Calculated properties

## bismuth tantalate (BiTaO4) [P-1], (1-10) facet
r²SCAN results
surface energy: 0.79 J/m^2